HCl adsorbed on Cl-precovered Ru(0001) with 7.9 Cl atoms per nm², 1.02 nm² cell / rev-vdW-DF2 (remark: this method missed its lab check on clean surfaces; an adsorbed state may be short-lived; it binds differently on the clean surface) / change in adsorbate binding energy from the clean surface (positive = weakened, negative = strengthened): 0.20 eV
H2 adsorbed on the (110) face of molybdenum already covered with 1.7 cyclopentadienyl ligands per square nanometer, 1.75 nm² cell / RPBE//rev-vdW-DF2 (remark: the same calculation in rev-vdW-DF2 missed its lab check on clean surfaces; it may split as it lands; the clean surface's cell may differ in width) / change in adsorbate binding energy from the clean surface (positive = weakened, negative = strengthened): 0.03 eV
adsorbed Si3H8 on tetragonal MoSi2(112) (Si termination, 12.1 O/nm² preadsorbed), 1.24 nm² cell / r2SCAN+rVV10//rev-vdW-DF2 (remark: the same calculation in rev-vdW-DF2 missed its lab check on clean surfaces; the surface itself rearranges; the layer has a lower arrangement that the search missed; may include a further rebuilding of the surface; it binds differently on the clean surface) / change in adsorbate binding energy from the clean surface (positive = weakened, negative = strengthened): -0.23 eV
AlH(CH3) adsorbed on Al/Ni-terminated NiAl(110) precovered with 8.5 CO per nm², 0.94 nm² cell / optB88-vdW//rev-vdW-DF2 (remark: the same calculation in rev-vdW-DF2 missed its lab check on clean surfaces; the layer rearranges into a higher form than its reference, and a lower one may exist; it binds differently on the clean surface) / change in adsorbate binding energy from the clean surface (positive = weakened, negative = strengthened): 0.41 eV